First-principles data

Calculations on Cu<sub>2</sub>ZnGeSTe<sub>3</sub> (#38) with optPBE-vdW (remark: doubtful: it includes the strain energy of another functional's geometry) yield an energy relative to the ordered Cm structure of 25.03 meV per atom.

Calculations on AuZnInSe3 (Cc) (P1 order with 71% unlike pairs) with r2SCAN0 (remark: doubtful: it includes the strain energy of another functional's geometry) yield an energy relative to the ordered Cm structure of -1.800 meV per atom.

Calculations on ordered Hf<sub>0.5</sub>Zr<sub>0.5</sub>SSe (#6) with r²SCAN (remark: doubtful: it includes the strain energy of another functional's geometry) yield an energy relative to the ordered Cm structure of 0.008 meV per atom.

With r²SCAN, we obtain for Cu<sub>2</sub>HgGeSe<sub>3</sub>Te (#40) an energy relative to the ordered Cm structure of 6.577 meV per atom.